LAK on r²SCAN geometries gives an O atom (neighbours Ga at 1.80 Å (which has 4 O), Zn at 1.94 Å (4 O), Zn at 1.99 Å (5 O); 3.3 Å from the defect) at an O vacancy (charge 0; the missing O was bonded to 2 In, 1 Ga and 1 Zn; nearest metals Ga at 1.5 Å, Zn at 1.8 Å, In at 2.0 Å, In at 2.5 Å and Zn at 3.3 Å) in non-crystalline InGaZnO₄ formed by cooling at 3 kelvin per picosecond (remark: such values missed their lab check; a learned potential made the glass) a ¹⁷O C_Q of -4.64 MHz and an electric-field-gradient (EFG) asymmetry η of 0.42.

LAK on r²SCAN geometries gives an O atom (bonded to 3 In; to 4 In without the defect; 2.04 Å from the defect) at interstitial H (charge -1; as a hydroxyl; nearest metals In at 2.6 Å, In at 2.7 Å, In at 3.0 Å, In at 3.1 Å and In at 3.2 Å) in In₂O₃ (amorphous) (remark: such values missed their lab check; a learned potential made the glass; it may ionize in a larger cell; metals trap two of the electrons, and in HSE06 such forms are almost never as stable as charge +1; includes a lasting rearrangement of the glass) a ¹⁷O C_Q of 2.88 MHz.